Computed values

compound; space group; theory; formation enthalpy [eV atom⁻¹]
BiSb₃Se₄Te₂; #6; SevenNet-l3i5+D3(BJ) (machine-learned potential); -0.24